Simulation summary

## cubic RbF(100)/hexagonal ZnS(10-10) [4H polytype] heterostructure
r2SCAN+rVV10 with HSE06 band edges results
valence offset (film less substrate): -2.51 eV
conduction offset (film less substrate): 1.79 eV